Simulation summary

At the GGA-PBEsol level, a sheet of MgCdCl4 (-2% uniaxial strain in its plane, at right angles to a shortest lattice vector) shows a strain energy per atom of 1.713 meV atom⁻¹ and a 2D uniaxial stress σ (positive in tension) of -0.666 N/m.
At the GGA-PBEsol level, rhombohedral NaCu3O2 in R-3m (remark: doubtful) shows a V/N of 14.4 A^3/atom.
According to GGA-PBEsol, Zr2Ni in I4/mcm (at 1.5 GPa) has a lattice parameter a of 6.402 Å, a c-axis lattice parameter of 5.122 Å, a calculated density of 7.629 g cm⁻³, a mean NN distance of 2.665 Å, a shortest bond length from Ni to its first coordination sphere of 2.561 Å and a longest Ni–X distance (X = first-shell neighbor) of 2.718 Å. In experiments on Zr2Ni (CuAl2 (C16) type, I4/mcm) at ambient pressure, a = 6.483, c = 5.267 Å (298 K). In experiments on Zr2Ni (I4/mcm) at ambient pressure, the density is 7.234 g/cm³ (single crystal, 293 K).
According to GGA-PBE, orthorhombic InTaSe4 in Cmmm has an electronic density of states near the Fermi level (within about 0.2 eV) of 0.223 states/eV per atom.
According to r²SCAN, cubic BeCu2 in Fd-3m (remark: without LO-TO splitting) has a highest phonon wavenumber at q = 0 (without LO–TO splitting) of 435 cm^-1.
At the MACE-MPA-0 (machine-learned potential) level, rhombohedral CdZnTe2 in R3m ((0001) in-plane biaxial strain of -1.5%) (remark: without LO-TO splitting) shows a highest phonon wavenumber at q = 0 (without LO–TO splitting) of 160 cm^-1.
At the GGA-PBE level, Ba2RuSnO6 in P4/mmm (+1% uniaxial strain along [100]) shows a V/N of 14.0 A^3/atom.
According to DFT-LDA, K2NiF4-type Sr2ZrO4 (-0.8% [001] uniaxial strain) has a calculated energy gap of 3.09 eV.
At the PBE+D3(BJ) level, CaMgAsI in Pmm2 (+1% biaxial strain in the (001) plane) shows a strain energy per atom of 0.685 meV atom⁻¹ and a half-trace of the in-plane stress tensor (compression negative) of 0.259 GPa.
At the PET-OMat-S (machine-learned potential) level, tetragonal SrCoSO2 in P4/mmm shows a GH of 21.14 GPa, an aggregate Young's modulus Y (VRH) of 58.59 GPa, an elastic tensor component C11 of 134.2 GPa, an elastic tensor component C12 of 130.5 GPa, an elastic tensor component C13 of 35.20 GPa and an elastic tensor component C33 of 127.6 GPa.
At the HSEsol level, orthorhombic Sn2SSe in Pmn2_1 ((010) in-plane biaxial strain of +1%) shows a calculated direct band gap of 1.332 eV.
According to MACE-MPA-0 (machine-learned potential), 24R-SiC in R3m has an enthalpy of formation of -0.28 eV per atom. Measurements on SiC (3C, F-43m) find a formation enthalpy of -0.325 eV/atom (298 K).
According to GGA-PBE, cubic In3GaP4 in P-43m (lattice fixed to that of In3GaAs4) (remark: doubtful) has a GH of 26.22 GPa, an aggregate Young's modulus Y (VRH) of 62.62 GPa, an elastic tensor component C11 of 60.24 GPa, an elastic tensor component C12 of 21.09 GPa, an elastic tensor component C44 of 31.88 GPa and a Poisson's ratio (Voigt–Reuss–Hill average) of 0.194.
According to GGA-PBEsol, hexagonal LaH2F in P6/mmm (remark: without LO-TO splitting) has a highest phonon wavenumber at q = 0 (without LO–TO splitting) of 1117 cm^-1.
At the GGA-PBE level, TiSi3O8 in C2 shows an enthalpy of formation of -2.69 eV per atom.
According to MACE-MPA-0 (machine-learned potential), rhombohedral MgZrBi2 in R-3m has an enthalpy of formation of -0.16 eV per atom.